Crystal & Symmetry & Method & Result \\
\hline
Ga2AlNi3Gd3 & Amm2 & PBEsol & mass density 8.570 g cm⁻³; mean distance to the closest neighbouring atom 2.653 Å; unit-cell edge length a 3.867 Å; lattice constant b 11.91 Å; lattice constant c 6.850 Å; mean bond length at the Al site for 12-fold coordination 2.901 Å \\
InZn3Ba6Ge4 & C2 & r2SCAN & mass density 5.289 g cm⁻³; mean distance to the closest neighbouring atom 2.965 Å; unit-cell edge length a 6.712 Å; lattice constant b 20.00 Å; lattice constant c 6.711 Å; angle β between the conventional lattice vectors a and c 96.60 deg \\
ZrCaGe2O7 & C2 & r2SCAN & mass density 4.349 g cm⁻³; mean distance to the closest neighbouring atom 1.827 Å; unit-cell edge length a 7.016 Å; lattice constant b 8.823 Å; lattice constant c 4.891 Å; angle β between the conventional lattice vectors a and c 101.4 deg \\
Ti5ReMo2 & Pmm2 & r2SCAN & mass density 7.938 g cm⁻³; mean distance to the closest neighbouring atom 2.681 Å; unit-cell edge length a 3.155 Å; lattice constant b 6.345 Å; lattice constant c 6.451 Å; mean bond length at the Mo site for 8-fold coordination 2.702 Å \\